DFT (r2SCAN) gives a (21-2)-oriented Ba₃Ga₃N₅ surface (space group P-1, #2) a γ_surf of 0.69 J/m2.
DFT (r2SCAN) predicts that the (0001) surface of Ag3Au3In (space group R3) has a γ_surf of 0.84 J/m2.
DFT (r2SCAN) gives the (10-10) surface of TeO3 (space group R-3c) a γ_surf of 1.43 J/m2.
DFT-PBEsol predicts that a (101)-oriented PtHg₂ surface (space group P4/mmm, #123) has a γ_surf of 0.89 J/m2.
r2SCAN+rVV10 gives a (112)-oriented ordered Cs₀.₅K₀.₅InSb₄ surface (space group C2, #5) (remark: may be polar) a γ_surf of 0.44 J/m2.
r2SCAN+rVV10 gives the (01-12) surface of K2NaMoO3F3 (space group R3) a γ_surf of 0.62 J/m2.
DFT (r2SCAN) predicts that the (10-12) surface of In2AlF9 (space group P321) has a γ_surf of 0.86 J/m2.
DFT (r2SCAN) predicts that the (001) surface of RuP4 (space group C2/c) (remark: may be polar) has a γ_surf of 1.20 J/m2.
DFT (r2SCAN) predicts that a (100)-oriented Ta₆InSb surface (space group Pm-3, #200) has a γ_surf of 2.15 J/m2.
DFT (LDA) predicts that a (110)-oriented c-boron nitride surface has a γ_surf of 3.48 J/m2.
DFT (r2SCAN) predicts that a (10-1)-oriented ReOsGaAl₂Si surface (space group C2, #5) has a γ_surf of 2.22 J/m2.
DFT (r2SCAN) gives a (111)-oriented Te₈Se surface (space group C2, #5) a γ_surf of 0.09 J/m2.
DFT (r2SCAN) predicts that the (112) surface of ScTc2SiC (space group Cmcm) has a γ_surf of 1.97 J/m2.
r2SCAN+rVV10 predicts that the (21-30) surface of ScBr3 (space group P63/mcm) has a γ_surf of 0.11 J/m2.
DFT (r2SCAN) gives a (311)-oriented Mg₆SiO₈ surface (space group Fm-3m, #225) (remark: may be polar) a γ_surf of 2.23 J/m2.
DFT (r2SCAN) predicts that the (012) surface of SnBrF (space group P212121) has a γ_surf of 0.17 J/m2.
DFT (r2SCAN) gives a (121)-oriented ScZr₄Os₅ surface (space group P4/m, #83) a γ_surf of 2.66 J/m2.
DFT (r2SCAN) gives the (001) facet of K₂Hf₃O₆(O₂) (space group P-1, #2) a γ_surf of 0.33 J/m2.
DFT (r2SCAN) gives a (111)-oriented Sc₆O₅N surface (space group P4/mmm, #123) a γ_surf of 1.32 J/m2.
DFT (r2SCAN) gives a (001)-oriented K₃WN₃ surface (space group C2/m, #12) a γ_surf of 0.48 J/m2.
r2SCAN+rVV10 predicts that the (100) surface of Ga3GeSbAs2 (space group Imm2) has a γ_surf of 0.86 J/m2.
DFT (r2SCAN) predicts that the (100) surface of CaScO2 (space group Fd-3m) has a γ_surf of 0.85 J/m2.
DFT (r2SCAN) gives a (10-14)-oriented Dy₃Er₃Pb₂B₂ surface (space group R-3m, #166) a γ_surf of 1.33 J/m2.
DFT-PBEsol gives a (130)-oriented Rb₃Cu₅Se₅ surface (space group C222₁, #20) (remark: perhaps lowered by a distortion) a γ_surf of 0.23 J/m2.